Simulation summary

MnNiSi in P63/mmc | DFT (PBEsol) | E_f: -0.49 eV/atom
gallium telluride (GaTe), two-dimensional structure, parallel bilayer, Te-on-Te stacking | MACE-MPA-0+D3(BJ) (machine-learned potential) | adhesion energy between the two layers: 0.171 J/m^2
MnFeCo2Pt2Ni2 in Pmmm, #47, m/n superlattice, m = 2, n = 2 | PET-OMat-S (machine-learned potential) | E_f: -0.16 eV/atom
ordered HgTe0.5Se0.5 in P3m1, #156, m/n superlattice, m = 1, n = 1 | PBE+D3 (remark: doubtful) | mean atomic volume: 32.3 A^3/atom
MoSSe, sheet, two layers, turned 180°, S over Se | rev-vdW-DF2 (remark: doubtful) | E_vac − E_CBM: 3.87 eV
CoIr in P-6m2, 3 + 3 superlattice | DFT (r2SCAN) | magnetic moment: 0.99 Bohr magnetons per atom
tungsten disulfide (WS2), two-dimensional structure, parallel bilayer, S-on-S stacking | DFT (PBE) | E_vac − E_CBM: 3.65 eV
SrCaCo2O4 in P4/mmm, #123, m/n superlattice, m = 1, n = 1 | BLYP | E_f: -2.06 eV/atom
Sr2SeSO6 in Pm, #6, m/n superlattice, m = 1, n = 1 | MACE-MPA-0 (machine-learned potential) | Debye temperature from elastic constants: 306.1 K
HfZrNb2N4 in Pmc21, #26, m/n superlattice, m = 2, n = 2 | DFT (PBE) | average DOS within approximately ±0.4 eV of the Fermi level: 0.376 states/eV per atom
BST50 (BaSrTi2O6) in P4/mmm, #123, m/n superlattice, m = 1, n = 1 | DFT (PBEsol) | electron effective mass m*: 0.56 m₀
HfTiNb2N4 in P2/m | RPBE | average DOS within approximately ±0.4 eV of the Fermi level: 0.413 states/eV per atom